Computed values

trigonal Hf₃S₅Te (space group P3m1), +2.4% equibiaxial strain in (0001) / BEEF-vdW / theoretical band gap: 0.00 eV
BaCaNH (space group P63mc), -1.2% uniaxial strain along [0001] / LDA / theoretical band gap: 1.77 eV
VS (space group P63mc), spins parallel / PBEsol / theoretical band gap: 0.00 eV
trigonal MnPbNa₂P₂O₈ (space group P3̄m1) / PBEsol / theoretical band gap: 2.23 eV
PbSnS2 (space group P-1) / HSE06 / theoretical band gap: 1.06 eV; vs experimental value: PbSnS2 (Pnma): optical gap = 1.05 eV
trigonal Pt₃HfS₄Se₄ (space group P3m1), 1 GPa / rMS-RPBEl (remark: doubtful: the gap is so narrow that the bands may be crossed or inverted) / theoretical band gap: 0.04 eV
cubic Cu₅Lu (space group F4̄3m) / PBEsol / theoretical band gap: 0.00 eV
orthorhombic Sn₃Ag₃Y₃SrBa₂ (space group Imm2) / BLYP / theoretical band gap: 0.00 eV
CaF2-type FeSi₂, shear strain of +1.5% between the [110] and [001] directions / LDA / theoretical band gap: 0.00 eV; vs experimental value: unstrained FeSi2 (β, orthorhombic, Cmce): band gap = 0.87 eV (298 K, direct)
orthorhombic Zn₂Ba₃O₅ (space group Immm) / r2SCAN / theoretical band gap: 0.62 eV
orthorhombic ordered In₀.₇₅Al₀.₁₂₅Ga₀.₁₂₅As (space group Amm2) / HSE06 / theoretical band gap: 0.76 eV
L12 Fe₃Ge, +2% equibiaxial strain in (001) / LDA / theoretical band gap: 0.00 eV